r²SCAN+rVV10 gives a surface Ni atom (bonded to H, 6 Al and 4 Ni, and to B of the adsorbate; 0.1 Å below the adsorbate-free surface's top heavy atom) beside reacted B2H6 (split into B2H5 (on Al and Ni) and H (on Ni)) on clean NiAl(110) surface (adsorbed at a surface density of 1.08 × 10¹⁴ per cm²) (remark: other products may be lower) a Ni-H bond distance of 1.62 Å, a smallest bond length d(Ni–Al) of 2.43 Å, a largest bond length d(Ni–Al) of 2.59 Å, a Ni-Ni bond length (min) of 2.80 Å, a max. Ni-Ni bond distance of 2.89 Å and a d(Ni–B_ads) of 2.18 Å. r²SCAN+rVV10 predicts that a surface Ni atom (bonded to H and 4 Si; 0.1 Å above the adsorbate-free surface's top heavy atom; one of 2 alike) beside reacted SiH(NMe2)3 (split into C6H18N3Si (on Si) and H (on Ni)) on clean NiSi(010) surface (indexed in Pnma with b as the shortest axis) (adsorbed at a surface density of 0.89 × 10¹⁴ per cm²) (remark: the thin slab distorts; the surface is metastable, as it has a lower form; other products may be lower) has a Ni-H bond distance of 1.65 Å, a smallest bond length d(Ni–Si) of 2.21 Å and a largest bond length d(Ni–Si) of 2.33 Å.